First-principles data

1. Si substituting for one Rh atom at a depth of 1.8 Å in Rh(100): r2SCAN+rVV10 on rescaled rev-vdW-DF2 geometries (remark: the same calculation in rev-vdW-DF2 missed its lab check on pure metals) substitution energy (Si taken from solid Si, Rh returned to solid Rh) -1.56 eV, segregation energy (from the like site 3.7 Å deep, negative if this site is favored) -0.37 eV
2. Al-terminated RuAl(100) with one Ru atom 1.3 Å below the surface replaced by O, O moves off-site on relaxation: r2SCAN+rVV10 on rescaled rev-vdW-DF2 geometries (remark: the same calculation in rev-vdW-DF2 missed its lab check on pure metals) substitution energy (O taken from gaseous H2O minus H2, Ru returned to solid Ru) -0.13 eV, segregation energy (from the like site 4.3 Å deep, negative if this site is favored) -2.46 eV
3. clean Si(001)-2×1 with a single Ge atom at the nearest non-bonded equivalent surface site, reaction AsH3(g) → AsH2* + H* (dissociative adsorption) at the two atoms of one dimer (bare Si and bare Si), 2.36 nm² simulation cell: RPBE//r2SCAN+rVV10 (remark: r2SCAN+rVV10 missed its lab check on barriers) activation barrier (from the adsorbed state) 0.53 eV, transition-state energy (relative to the separated reactants) 0.14 eV, reverse barrier 1.98 eV
4. interstitial O atom close to the interface of a-Al2O3 with bixbyite-type In2O3(001), interface 2, depth 1.9 Å into a-Al2O3, CN(Al) = 2 and CN(In) = 1 for charge +2, CN(Al) = 4 for charge -2: TASK (remark: one site in one model; shallow levels aren't counted; the defect moves or rebonds away from this site; its depth differs with its charge) stable charge with the Fermi level at the VBM of bixbyite In2O3 1 e, stable charge with the Fermi level at the CBM of bixbyite In2O3 -2 e
5. wurtzite ZnO doped with 50% Be on the cation sites, cell and ions relaxed to zero stress, single Zn24Be24O48 SQS cell: HSE06 (remark: this method missed its lab check) computed band gap (counting any defect levels) 4.34 eV
6. one N atom replacing one O atom in amorphous In-Ga oxide (In:Ga atomic ratio 3:1), O site, d(Ga–O) = 1.93, 1.93 Å and d(In–O) = 2.13 Å in the defect-free cell: DD-PBE0 (remark: a learned potential made the glass; not checked against measurements, and a related check on crystals missed; one site in one model) transition level below conduction band (+1/-1) 0.68 eV, transition level above valence band (+1/-1) 2.32 eV
7. polar orthorhombic HfO2 (space group 29) with cation-site Ba at 3.12% and compensating O vacancies on 1.56% of the O sublattice, film constrained in plane to the (111) net of the polar phase, biaxially strained by -1%, own lowest-energy orientation, alloy modeled by one Hf31BaO63 SQS: LDA (remark: not checked against measurements) shortest edge of the pseudocubic cell 4.961 Å, middle edge of the pseudocubic cell 5.001 Å, longest edge of the pseudocubic cell 5.180 Å
8. the gas-phase dissociation WCl3 → WCl2 + Cl: ωB97M-V//ωB97X-D3(BJ) (remark: not checked against measurements; a ground state's spin is unsure) bond dissociation energy at 0 K 4.46 eV
9. non-crystalline InGaZnO4 formed by cooling at 3 kelvin per picosecond, O atom (bonded to 1 In, 2 Ga and 1 Zn; 3.23 Å from the defect) at interstitial H (charge +1; as a hydroxyl; nearest metals In at 2.3 Å, Zn at 2.4 Å, Zn at 2.4 Å, Ga at 2.7 Å and In at 2.8 Å): HSE06 on r2SCAN geometries (remark: such values missed their lab check; a learned potential made the glass; includes a lasting rearrangement of the glass) quadrupole coupling C_Q of ¹⁷O -2.71 MHz
10. gaseous GaF(OH)⁻, singlet, anion of: fluoro(hydroxo)gallium: ωB97X-D3(BJ) Hirshfeld charge on the Ga atom -0.11 e, Hirshfeld charge on the F atom -0.46 e, Hirshfeld charge on the hydroxo ligand -0.43 e
11. a-Si3N4 surface at coverages of 4.3 nm⁻² for NH2 and 4.3 nm⁻² for NH, etch step (*N)SiF3 + HCl(g) → *NH + SiClF3(g) (HCl breaking the last Si-N back bond; once the site has reacted with 2 HF), Si center with bond distances of 1.58, 1.58 and 1.58 Å to F and 1.67 Å to N before reaction, 1.67 Å bond cleaved, 1.16 nm² simulation cell: r2SCAN+rVV10 (remark: its edge-sharing tetrahedra may be unusually reactive; one patch of a glass that a learned potential made; one site of one small amorphous model; the surface is metastable, as it has a lower form) zero-point correction to the reaction energy (from the separated reactants to the separated products) 0.11 eV
12. bare Ru(0001), reaction [C2H3O2]* + Ru(dmbd)(CO)3 → [C2H3O2]Ru(dmbd)(CO)2* + CO (Ru(dmbd)(CO)3 = tricarbonyl(2,3-dimethylbutadiene)ruthenium) at a full inhibitor layer of acetic acid (bound by AcOH → C2H3O2* + ½ H2; 7.6 per nm²), 1.57 nm² cell: optB88-vdW//r2SCAN+rVV10 (remark: not checked against measurements; an unconfirmed saddle) transition-state energy (relative to the separated reactants) 1.73 eV, activation barrier (from the adsorbed state) 2.30 eV